1. Fe5Pt4Pd in P2/m: PBEsol+DMFT max. long-lived d moment (PM state) 2.646 Bohr magnetons, largest instantaneous d-electron local moment 2.848 Bohr magnetons
2. CrWN2 in Cm: PBEsol+DMFT max. long-lived d moment (PM state) 2.356 Bohr magnetons, largest instantaneous d-electron local moment 2.796 Bohr magnetons
3. Nb4AlC3 in P63/mmc: PBEsol+DMFT max. long-lived d moment (PM state) 0.080 Bohr magnetons, largest instantaneous d-electron local moment 1.694 Bohr magnetons
4. BeY3CrS7 in P6_3, neutral copper interstitial (Cu_i), supercell of 24 atoms: PBEsol+DMFT (remark: not the ground state) max. long-lived d moment (PM state) 3.457 Bohr magnetons, largest instantaneous d-electron local moment 3.639 Bohr magnetons
5. Sc4Co3Ga in P4/mmm: PBEsol+DMFT max. long-lived d moment (PM state) 0.256 Bohr magnetons, largest instantaneous d-electron local moment 1.430 Bohr magnetons
6. CsCl-type ruthenium monosilicide in Pm-3m: PBEsol+DMFT max. long-lived d moment (PM state) 0.024 Bohr magnetons, largest instantaneous d-electron local moment 1.397 Bohr magnetons
7. Tb2CoGa8 in P4/mmm: PBEsol+DMFT (remark: not the ground state) max. long-lived d moment (PM state) 0.080 Bohr magnetons, largest instantaneous d-electron local moment 1.353 Bohr magnetons
8. RuTlTeO6 (11-20) in P312, film thickness 10.5 Å: PBEsol+DMFT max. long-lived d moment (PM state) 0.665 Bohr magnetons, largest instantaneous d-electron local moment 1.679 Bohr magnetons, mass enhancement m*/m 1.494
9. TiFeP (10-10) in P-62m, film thickness 5.1 Å: PBEsol+DMFT max. long-lived d moment (PM state) 1.365 Bohr magnetons, largest instantaneous d-electron local moment 2.109 Bohr magnetons, mass enhancement m*/m 2.032
10. Zr2WCr3 in R-3m: PBEsol+DMFT max. long-lived d moment (PM state) 0.211 Bohr magnetons, largest instantaneous d-electron local moment 2.071 Bohr magnetons, mass enhancement m*/m 1.221
11. Fe11Si5 in Pm-3m, In substituting for Si (site 3 of 3), 1 in 10: PBEsol+DMFT max. long-lived d moment (PM state) 2.372 Bohr magnetons, largest instantaneous d-electron local moment 2.625 Bohr magnetons
12. Co3NiAs3S5 in R3: PBEsol+DMFT max. long-lived d moment (PM state) 0.327 Bohr magnetons, largest instantaneous d-electron local moment 1.383 Bohr magnetons
13. Ti3InAl4N8 in P3m1: PBEsol+DMFT max. long-lived d moment (PM state) 0.293 Bohr magnetons, largest instantaneous d-electron local moment 1.406 Bohr magnetons, mass enhancement m*/m 1.320
14. Ru3Ni2Cu in C2: PBEsol+DMFT max. long-lived d moment (PM state) 0.299 Bohr magnetons, largest instantaneous d-electron local moment 1.584 Bohr magnetons, mass enhancement m*/m 1.438
15. V2Pd5Au in I4/mmm: PBEsol+DMFT (remark: not the ground state) max. long-lived d moment (PM state) 2.165 Bohr magnetons, largest instantaneous d-electron local moment 2.664 Bohr magnetons
16. Ba2CuTeO6 in I4/mmm, tellurium-site niobium (NbTe), 1 in every 4 substituted: PBEsol+DMFT max. long-lived d moment (PM state) 0.838 Bohr magnetons, largest instantaneous d-electron local moment 1.012 Bohr magnetons
17. Co3PtNi2 in I41/amd, (001) surface, 15.8 Å film: PBEsol+DMFT max. long-lived d moment (PM state) 1.750 Bohr magnetons, largest instantaneous d-electron local moment 1.921 Bohr magnetons
18. Fe3Pt4Ni2 in C2/m: PBEsol+DMFT max. long-lived d moment (PM state) 2.730 Bohr magnetons, largest instantaneous d-electron local moment 2.911 Bohr magnetons
19. CrMn2Ni5 in I4/mmm: PBEsol+DMFT max. long-lived d moment (PM state) 2.863 Bohr magnetons, largest instantaneous d-electron local moment 3.210 Bohr magnetons
20. TiCrN in P4/nmm: PBEsol+DMFT max. long-lived d moment (PM state) 0.207 Bohr magnetons, largest instantaneous d-electron local moment 1.940 Bohr magnetons, mass enhancement m*/m 1.279
21. Y2RuPt3Ga4 in P-4m2, neutral platinum antisite on the gallium site (PtGa) (site 1 of 3), supercell of 30 atoms: PBEsol+DMFT max. long-lived d moment (PM state) 0.059 Bohr magnetons, largest instantaneous d-electron local moment 1.445 Bohr magnetons
22. La2MnIr3Si4 in P-4m2, neutral iridium vacancy (VIr) (4-fold site), supercell of 30 atoms: PBEsol+DMFT max. long-lived d moment (PM state) 3.249 Bohr magnetons, largest instantaneous d-electron local moment 3.457 Bohr magnetons
23. CsCoF3 in P63/mmc, (11-20) surface, 9.3 Å film: PBEsol+DMFT max. long-lived d moment (PM state) 2.929 Bohr magnetons, largest instantaneous d-electron local moment 2.941 Bohr magnetons
24. Ir2CoAl3 in P4/mmm: PBEsol+DMFT max. long-lived d moment (PM state) 0.253 Bohr magnetons, largest instantaneous d-electron local moment 1.346 Bohr magnetons